Computed values

1. cubic C4 Sc1 Ti3 (Pm-3m, #221): r²SCAN ρph(300 K) along the best-conducting direction (r2SCAN) 10.13 μΩ·cm, ratio of the largest to the smallest principal resistivity calculated with r2SCAN 1.00, ρph(77 K) from Ziman's formula with r2SCAN 0.31 μΩ·cm, relative temperature coefficient of the electron-phonon resistivity, d(ln ρ)/dT, at room temperature 0.531 % per K, r2SCAN Drude scattering time τ at room temperature 18.4 fs, r2SCAN plasma frequency 5.13 eV